V4MnCrAl2 [P-4m2], 1 + 1 superlattice; SCAN; density of states within about 0.4 eV of the Fermi level 1.072 states/eV per atom
CoN [F-43m]; hybrid DFT (HSE06); density of states within about 0.4 eV of the Fermi level 0.610 states/eV per atom
PdAg2Se [Cmcm]; DFT-LDA; density of states within about 0.4 eV of the Fermi level 0.200 states/eV per atom
Ag1 Al1 [P-6m2], 1:1 superlattice; MVS; density of states within about 0.4 eV of the Fermi level 0.215 states/eV per atom
Bi1 Br2 O2 Sm1 [P4mm], 1:1 superlattice; rev-vdW-DF2+SOC (remark: doubtful: the average over energy may be far from the value at the Fermi level itself, and can even change the other way); density of states within about 0.4 eV of the Fermi level 0.961 states/eV per atom
Al1 Fe4 Ga1 Ni2 [P-4m2], 1:1 superlattice; WC; density of states within about 0.4 eV of the Fermi level 0.684 states/eV per atom; spin polarisation near the Fermi level -23.73 %; largest spin moment on one atom 2.597 μB
Co2 Ta1 Ti1 [P4/mmm], 1:1 superlattice; DFT (PBEsol); density of states within about 0.4 eV of the Fermi level 1.297 states/eV per atom; spin polarisation near the Fermi level 2.70 %; largest spin moment on one atom 0.850 μB
Ta1 W3 [Immm]; v2-sregTM; density of states within about 0.4 eV of the Fermi level 0.405 states/eV per atom
Fe3 Pt3 Ti2 [Pmmm]; DFT (r2SCAN) (remark: doubtful); density of states within about 0.4 eV of the Fermi level 0.511 states/eV per atom; spin polarisation near the Fermi level -78.94 %; largest spin moment on one atom 2.771 μB
Ag1 Cu4 Ni1 [Amm2]; rMS-RPBEl; density of states within about 0.4 eV of the Fermi level 0.455 states/eV per atom
ZrCr2Se [Cmcm]; DFT (PBEsol) (remark: not the ground state; doubtful); density of states within about 0.4 eV of the Fermi level 0.895 states/eV per atom
MoWFe2Pt4 [P4/mmm], 1 + 1 superlattice; DFT (PBEsol); density of states within about 0.4 eV of the Fermi level 0.709 states/eV per atom; spin polarisation near the Fermi level -27.82 %; largest spin moment on one atom 2.905 μB; orbital moment of the most magnetic element 0.072 μB; shear modulus (Hill average) 141.7 GPa; Young's modulus (Hill average) 360.5 GPa